Calculated properties

PBE+D3(BJ) predicts that a sheet of HfSn3Se8 (P2/m) (2 layers) has an IP of 5.8 eV.
PBE+D3(BJ) gives a 2D slab of Bi₂InSbTe₆ (Pm, monoclinic) (1-layer) (remark: doubtful) an IP of 5.3 eV.
PBEsol predicts that a 2D slab of r-boron nitride (R3m, rhombohedral) (3-layer-thick film) (remark: doubtful) has an IP of 5.9 eV.
PBE gives the (110) facet of Zn₃SO₂ (Cmc2₁, orthorhombic) (10.4 Å thick layer) an IP of 6.4 eV.